Calculated properties

Si5Ge3Sn2 in R3m, +1.2% uniaxial strain along [0001]
functional: DFT (LDA)
volume: 23 Å³ per atom

rhombohedral In4PAs2Sb in R3m
functional: DFT (PBE)
volume: 30 Å³ per atom

orthorhombic Cs3CuCoO4 in Cmcm
functional: PBE+U
volume: 21 Å³ per atom

tetragonal Y2PCl3 in P4/mmm, biaxially strained by -3% in the (100) plane
functional: DFT (PBEsol)
volume: 25 Å³ per atom